β-Ge3N4(0001) [P6_3/m, hexagonal], film 7.7 angstroms in thickness by PET-OMat-S (machine-learned potential) → γ_surf 1.95 J/m²
GeN2Zn(010) [P2_1/c, monoclinic], film 9.6 angstroms in thickness by r2SCAN meta-GGA (remark: doubtful: it includes the strain energy of another functional's geometry) → γ_surf 1.49 J/m²
ZrTiO4 [C2/m], (110) surface, 11.0 Å film by r2SCAN meta-GGA → γ_surf 0.83 J/m²
Ge2Hf(001) [Cmcm, orthorhombic], film 5.6 angstroms in thickness by PET-OMAD-S (machine-learned potential) → γ_surf 1.48 J/m²
ilmenite-type O3SnZn(0001) [R-3, rhombohedral], film 4.7 angstroms in thickness by DFT (PBEsol) → γ_surf 0.46 J/m²
Mo6W(110) [C2/m, monoclinic], film 4.3 angstroms in thickness by DFT (PBEsol) → γ_surf 3.26 J/m²
Al2NP [R3m], (11-20) surface, 3.4 Å film by r2SCAN meta-GGA (remark: doubtful: it includes the strain energy of another functional's geometry) → γ_surf 0.49 J/m²
C3NbTa2(001) [Immm, orthorhombic], film 14.2 angstroms in thickness by DFT (PBE) (remark: doubtful: it includes the strain energy of another functional's geometry) → γ_surf 3.33 J/m²
SSeSn2(11-20) [R-3m, rhombohedral], film 8.3 angstroms in thickness by r2SCAN meta-GGA (remark: doubtful: it includes the strain energy of another functional's geometry) → γ_surf 0.10 J/m²
BiBrCdO2(010) [P2_1/m, monoclinic], film 4.2 angstroms in thickness by DFT (PBE) (remark: doubtful: it includes the strain energy of another functional's geometry) → γ_surf 0.46 J/m²
N3Sc2Y(010) [C2/m, monoclinic], film 9.9 angstroms in thickness by RPBE (remark: doubtful: it includes the strain energy of another functional's geometry) → γ_surf 2.02 J/m²
Co2Pd(001) [Immm, orthorhombic], film 11.9 angstroms in thickness by MEAM (force field) → γ_surf 2.11 J/m²